DFT results

According to DFT (PBEsol), a cubic Ni2As(111) slab [Fm-3m] (film thickness 12.5 Å) has a surface energy per unit area of 1.03 J/m2.

At the vdW-DF level, a tetragonal AgAl(100) slab [P4/mmm] (film thickness 4.3 Å) shows a work function of 4.05 eV.

At the HSE06 hybrid DFT level, a neutral La vacancy in La2Zn5Al3 [P-4m2] (40-atom cell, from the pure elements) (remark: doubtful: it includes the strain energy of another functional's geometry) shows a formation energy E_f of 4.39 eV.

According to r2SCAN meta-GGA, monoclinic Hf2Zr2Nb3N7 [C2/m] has a density of states N(E) averaged over approximately E_F ± 0.4 eV of 0.349 states/eV per atom.

At the DFT (PBEsol) level, Cu2CdSnSSe3 [Cm] shows an atomic volume of 23.2 Å3/atom.

According to r2SCAN meta-GGA, a L21 MgNi2Sb(110) slab (film thickness 4.3 Å) has a ⟨d_NN⟩ of 2.555 Å, a film thickness measured between the outermost atomic centers of 2.830 Å and a minimum interatomic distance of 2.553 Å.

At the DFT (PBEsol) level, laitakarite (Bi4Se3) shows a theoretical E_gap (HOMO-LUMO) of 0.000 eV.

According to DFT (PBEsol), a tetragonal CaRuSn(100) slab [P4/nmm] (film thickness 13.5 Å) has a work function of 3.62 eV.

At the r2SCAN meta-GGA level, a neutral Pd vacancy (site 2 of 4) in Hf2MnPd9 [P4/mmm] (24-atom cell) shows a density of states N(E) averaged over approximately E_F ± 0.4 eV of 0.379 states/eV per atom, a spin polarization near E_F of 3.40 %, a net μ_spin per cell of 9.012 Bohr magnetons and a largest local magnetic moment (spin contribution) of 4.382 Bohr magnetons.

According to DFT (PBEsol), Na substituting for Ca in a sheet of CaS2O6 (1 in 4) has a substitutional energy of 5.15 eV.

At the MS2 level, tetragonal BaAg2O2 [I4_1/amd] (remark: doubtful: it includes the strain energy of another functional's geometry) shows a ΔH_f of -1.21 eV per atom.

At the r2SCAN meta-GGA level, Fe_Cu in stannite Cu2CdSnS4 (1/8 substitution) shows a length of lattice vector a of 5.586 Å, a lattice constant c of 10.93 Å, an avg. dopant–NN distance (4 neighbors) of 2.319 Å and a relative change in volume per atom of 0.618 %.

According to DFT (PBEsol), Nb substituting for La in orthorhombic LaGaO3 [Pnma] (1 in 8) has a net μ_spin per cell of 2 Bohr magnetons and a largest local magnetic moment (spin contribution) of 1.002 Bohr magnetons.

According to MACE-MPA-0+D3(BJ) (machine-learned potential), AuCuGa2O4 [P-6m2] has a ΔH_f of -1.40 eV per atom.

At the DFT (PBEsol) level, monoclinic Li3AsSSe3 [Cm] shows a harmonic mean of the directional hole effective masses of 0.968 m_e.

According to DFT (PBEsol), S substituting for Cl in Cs2SeF2Cl4 [I4/mmm] (1 in 16) has a net μ_spin per cell of 1 Bohr magnetons and a largest local magnetic moment (spin contribution) of 0.523 Bohr magnetons.

According to HSE06 hybrid DFT, v_La^{0} (site 1 of 2) in hexagonal La2PdSb2 [P6_3mc] (40-site supercell, all Δμ = 0 relative to the elemental phases) (remark: doubtful: it includes the strain energy of another functional's geometry) has a formation energy E_f of 5.30 eV.

At the DFT-LDA level, an isolated sheet of trigonal Mg2Ga2S2Se3 [P-3m1] (1 ML) (remark: doubtful: it includes the strain energy of another functional's geometry) shows a ΔH_f of -0.99 eV per atom.

According to r²SCAN+rVV10, a neutral O interstitial in NbWV2S8 [P3m1] (36-atom cell) has a density of states N(E) averaged over approximately E_F ± 0.4 eV of 0.237 states/eV per atom, a spin polarization near E_F of -29.54 %, a net μ_spin per cell of 8.058 Bohr magnetons and a largest local magnetic moment (spin contribution) of 0.990 Bohr magnetons.

According to HSE12s, monoclinic Fe5Pd [P2/m] has a theoretical bandgap energy of 0.00 eV.

According to PBEsol+DMFT, a XA-type Mn2FeAl(110) slab (film thickness 4.0 Å) has a largest persistent d-electron local moment in the paramagnet of 2.825 Bohr magnetons and a maximum short-time (τ = 0) d-shell moment of 3.178 Bohr magnetons.

According to r2SCAN meta-GGA, a tetragonal Sc5Rh4Sn(110) slab [P4/mmm] (film thickness 8.9 Å) has a surface energy per unit area of 1.54 J/m2.

At the DFT (PBEsol) level, orthorhombic La2Lu4IrTe2 [Amm2] shows an atomic volume of 26.0 Å3/atom.

According to PET-MAD-S 1.6 (machine-learned potential), an orthorhombic AgPSe(100) slab [Pnma] (film thickness 6.1 Å) has a surface energy per unit area of 0.15 J/m2.